DFT results

Calculations on Cs2CaThSe4 (space group P2/m) with DFT (r2SCAN) yield a me* of 0.64 m_e.
Calculations on LuGaB2O6 (space group R-3) with OFR2 yield a me* of 0.55 m_e.
Calculations on GaB3N4 (space group Cm) with DFT (r2SCAN) yield a me* of 0.49 m_e.
With DFT (r2SCAN), we obtain for Y2NBr3 (space group C2/m) a me* of 1.38 m_e.